DFT results

With r²SCAN+U, we obtain for TaCrMn2O6 (space group R3, rhombohedral) a Pugh ratio (K/G) of 2.17, a longitudinal sound velocity vL of 6.96 km/s, a shear-wave speed cs of 3.72 km/s, a mean acoustic wave velocity of 4.15 km/s, a characteristic Debye temperature Θ of 557 K and a lower limit of lattice thermal conductivity of 1.6 W/m·K.